Calculated properties

hydrogen-passivated Si(100)-2×1 surface with one hydrogen atom on each dimer atom, etch step (*Si)2(*SiH)Si(NH2) + HCl(g) → (*Si)2SiCl(NH2) + *SiH2 (HCl breaking the Si-Si dimer bond), 1.18 nm² cell
functional: r2SCAN+rVV10
Si-Cl distance at the transition state (a bond that the reaction forms): 3.18 Å
Si-H distance at the transition state (a bond that the reaction forms): 1.71 Å
Cl-H distance at the transition state (a bond that the reaction breaks): 1.82 Å
Si-Si distance at the transition state (a bond that the reaction breaks): 2.91 Å
lower bound on the transition state's imaginary frequency: 681 cm-1